[r²SCAN] β-Ga2O3 [C2/m], N on O's site next to N on O's site, charge +2, on the O site with 3 Ga at 1.84 to 1.94 Å (remark: such values missed their lab check): average initial-state O 1s core-level shift (CLS, binding-energy scale) from pristine bulk for 2 atoms in the shell 2.7 Å from the defect center, lower in value of the shell's 2 environments = 0.58 eV, mean O 1s BE shift vs. defect-free bulk in the initial-state approximation (2 atoms 2.7 Å from the defect centre, higher-valued of 2 groups at this distance) = 0.71 eV, initial-state O 1s BE shift vs. the perfect crystal (avg. of 2 atoms, 3.2 Å from defect center) = 0.71 eV, initial-state O 1s BE shift vs. the perfect crystal (avg. of 2 atoms, 3.6 Å from defect center) = 1.00 eV
[transition-state theory on rev-vdW-DF2//r2SCAN+rVV10] bare Mo(110), reaction MoO2Cl2 → MoO2Cl* + Cl* at a full inhibitor layer of 1,3-dimethylimidazol-2-ylidene (bound by IMe → C5H7N2* + ½ H2; 2.6 per nm²), less one molecule per cell,, 1.54 nm² cell, gas at 10 Pa (remark: not checked against measurements; a structure isn't fully relaxed; from a constrained structure, not a true saddle; its electronic state is in doubt; the product can fall back, so it assumes a further step that takes 1 s; with estimated vibrations): log10 of the net turnover frequency in s⁻¹ at 250 °C, neglecting competing reactions = -6.0, log10 of the net turnover frequency in s⁻¹ at 400 °C, neglecting competing reactions = -4.7, log10 of the net turnover frequency in s⁻¹ at 550 °C, neglecting competing reactions = -3.8